tetragonal MoSrPO2 [P4/mmm] by r²SCAN => formation energy -1.68 eV/atom